Calculated properties

When 2H-Si0.5Ge0.5 (+1.2% biaxial strain parallel to (11-20)) is calculated with LAK, the volume is 22.4 Å³ per atom.